Compound & Space group & System & Method & Remark & Result \\
\hline
Ti5SSe9 & P3m1 & on the lattice of Hf5SSe9 & r2SCAN+D3(BJ) & - & mean NN distance 2.584 Å; average Ti-site bond length (6 nearest neighbors) 2.589 Å \\
NbAu & P4/mmm, #123 & biaxial ε_∥ = -1%, (001) plane & v2-sregTM & - & density of states within about 0.2 eV of the Fermi energy 0.891 states/eV per atom; average Fermi velocity 5.267 10⁵ m/s \\
In6S7 & P2_1/m, #11 & biaxial ε_∥ = -2.25%, (010) plane & r2SCAN meta-GGA & - & largest In–ligand distance in the first coordination shell 3.050 Å; strain along the (010) plane normal 1.554 % \\
CrFe2Ni5 & I4/mmm, #139 & - & GGA-PBEsol & doubtful; without LO-TO splitting & top zone-centre optical mode 305 1/cm \\
NaBaTiBiO6 & F-43m, #216 & biaxially strained by +1% in the (001) plane, cell otherwise fixed & GGA-PBEsol & - & strain energy per atom 2.645 meV per atom; mean in-plane stress (negative in compression) 3.488 GPa \\
TiVB2 & Pmc21 & - & GGA-PBEsol & - & calculated energy gap 0.00 eV \\
Ag2Cu7 & P-31m, #162 & - & BLYP & - & density of states within about 0.2 eV of the Fermi energy 0.278 states/eV per atom \\
Ti2GaN & R-3m, #166 & - & r2SCAN+rVV10 & - & formation energy per atom -1.33 eV per atom \\